Simulation summary

hybrid DFT (HSE06) run on IrBa2O4 [I4/mmm], Ca_Ba, 1 of 10 replaced finished: substitution energy E_sub = 0.16 eV
MACE-MPA-0 (machine-learned potential) run on Zn2MgP2 [P-3m1] finished: lowest optical phonon frequency at Γ (imaginary shown as negative) = 94.49 cm⁻¹
DFT (r2SCAN) run on IrLaGe, film, in (001) orientation,, thickness t ≈ 10 Å (ordered-cell indices) finished: electron work function = 3.46 eV
DFT (r2SCAN) run on Pb4Sr4S4TeSe3 [R3m] finished: E_form = -1.49 eV per atom
DFT (PBEsol) run on Co4PtAl5 [P4/mmm], neutral Al vacancy (site 1 of 3), 40-atom cell, from the pure elements finished: energy of formation = 3.61 eV
DFT (PBEsol) run on Au3Ag3La2Ca [P-62m] finished: average DOS within approximately ±0.4 eV of the Fermi level = 0.646 states/eV per atom, Hill shear modulus = 14.93 GPa, E_Hill = 41.70 GPa, Γ-point frequency of the computational cell's topmost phonon branch = 168.2 cm⁻¹, enthalpy of mixing ΔH_mix from the P6/mmm end members CaLa2Ag6 and CaLa2Au6 = -22.51 meV/atom, Poisson's ratio (Hill) = 0.397
DFT (PBEsol) run on SnCuBa [C2/m] (remark: without LO-TO splitting) finished: highest Γ-point phonon frequency = 222 cm⁻¹
DFT (r2SCAN) run on IrCeSr2O6 [P2_1/c] finished: average DOS within approximately ±0.4 eV of the Fermi level = 0.270 states/eV per atom, spin polarisation in the vicinity of the Fermi level = -71.44 %, largest local magnetic moment (spin contribution) = 0.482 μB